## MgPd2Zn (P4/mmm)
DFT (r2SCAN) results
shear elastic modulus: 53 GPa
E: 141 GPa